Calculations on a N–F defect pair (N_{O}–F_{i}) in α-quartz O2Si (space group P3221) (net magnetization 1 μB (q = +1), 0 μB (q = 0)) with DD-r2SCAN yield a mass-weighted displacement ΔQ between the charge states (+1/0) of 2.01 amu^½ Å and a largest displacement of an atom between the charge states (+1/0) of 0.18 Å.
Calculations on interstitial C in monoclinic ZrO2 (space group P21/c) (net spin 1 μB at charge +3 and 0 μB at charge +2, in a metastable form at charge +2) with HISS (remark: one charge is never the lowest (negative U)) yield a mass-weighted displacement ΔQ between the charge states (+3/+2) of 2.63 amu^½ Å and a largest displacement of an atom between the charge states (+3/+2) of 0.31 Å.
Calculations on a Si–vacancy defect pair (Si_{Ga}–v_{Ga}) in GaInO4Zn (space group P2/m) (cation-ordered structure, total magnetic moment 1 μB for q = +1 and 0 μB for q = 0) with r2SCAN (remark: one charge is never the lowest (negative U); the spin is unsure) yield a mass-weighted displacement ΔQ between the charge states (+1/0) of 4.89 amu^½ Å and a largest displacement of an atom between the charge states (+1/0) of 0.42 Å.
Calculations on an O vacancy near the o-Hf0.5Zr0.5O2(100)/a-Al2O3 interface (2.1 Å into the orthorhombic Hf0.5Zr0.5O2 layer from interface 2, coordinated by 1 Hf plus 2 Zr) with HSE06 (remark: one site in one model; this method missed its lab check; includes rebonding) yield a mass-weighted displacement ΔQ between the charge states (0/-2) of 6.6 amu^½ Å.
With r2SCAN, we obtain for a Mg–vacancy defect pair (Mg_{Ga}–v_{Ga}) in GaN (net magnetization 2 μB (q = -2), 1 μB (q = -3)) (remark: the pair isn't bound at some charges) a mass-weighted displacement ΔQ between the charge states (-2/-3) of 1.49 amu^½ Å and a largest displacement of an atom between the charge states (-2/-3) of 0.10 Å.
With HSE06, we obtain for an extra hydrogen atom in an interstitial position near the SiO2/SiC(11-20) boundary (4H polytype) (site in a-SiO2 at 1.8 Å from interface no. 1, coordinated by 1 O in the +1 state and by 1 O in the -1 state) (remark: one site in one model; a metastable level; its rebonding leaves an atom further out short of a bond; the defect moves or rebonds away from this site; the H stays a proton, with its electrons on the stack's own atoms; its depth differs with its charge; this method missed its lab check; includes rebonding) a mass-weighted displacement ΔQ between the charge states (+1/0) of 3.8 amu^½ Å.
With DD-r2SCAN, we obtain for a defect pair of Si-site vanadium and a C vacancy defect in 4H-CSi (at h-C and h-Si lattice sites, total magnetization 2 μB for q = +1 and 1 μB for q = 0) (remark: the spin is unsure) a mass-weighted displacement ΔQ between the charge states (+1/0) of 1.43 amu^½ Å and a largest displacement of an atom between the charge states (+1/0) of 0.11 Å.
With HSE06, we obtain for Hf on Si's site next to a vacancy of N in beta-Si3N4 (space group P63/m) (on the N site with 3 Si neighbours at a mean 1.73 Å, net spin 0 μB at charge +3 and 1 μB at charge +2, in a metastable form at charge +2) (remark: one charge is never the lowest (negative U)) a mass-weighted displacement ΔQ between the charge states (+3/+2) of 4.55 amu^½ Å and a largest displacement of an atom between the charge states (+3/+2) of 0.72 Å.